PBE run on B1 gadolinium nitride finished: lattice constant a = 4.985 Å, density = 9.183 g/cm³, mean distance to the nearest neighbour = 2.492 Å, shortest distance between two atoms = 2.492 Å [experiment: a = 4.97 Å (fcc), density 9.103 g/cm³ (X-ray)]
RPBE run on AlN (aluminum nitride) (F-43m, cubic), (110)-oriented surface, slab thickness = 9.3 Å finished: ionization potential = 5.61 eV [experiment: AlN (P63mc): ionisation energy 9.5 eV (air-exposed epitaxial film, unchanged after sputter and anneal, synchrotron ARUPS)]
PBEsol run on wurtzite tin carbide, (11-20)-oriented surface, slab thickness 5.3 Å, H-passivated finished: distance between the film's outermost nuclei other than H = 3.539 Å, shortest distance between two atoms other than H = 2.158 Å
r²SCAN run on MoAl12 (Im-3, cubic), (001)-oriented surface, slab thickness = 3.8 Å (remark: doubtful: it includes the strain energy of another functional's geometry) finished: surface energy = 1.32 J/m²
PET-OMAD-S (machine-learned potential) run on Ge3Si4 (Imm2, orthorhombic), P_Si center (site 6 of 8), 1-in-16 replacement finished: substitution energy = 0.26 eV
PBE run on ordered SnGe0.5Si1.5N4 (Pm, monoclinic), neutral Ge_Si center (site 3 of 3), supercell size: 28 atoms, reference: pure elements (remark: doubtful: it includes the strain energy of another functional's geometry) finished: formation energy = 2.51 eV
r²SCAN run on MnZnAl4Te8 (P1, triclinic), neutral V_Al center (site 2 of 2), supercell size: 28 atoms, reference: pure elements (remark: doubtful: it includes the strain energy of another functional's geometry) finished: formation energy = 3.10 eV
LDA run on ordered YSc3Al0.5In0.5N5 (P1, triclinic) finished: formation energy = -1.89 eV per atom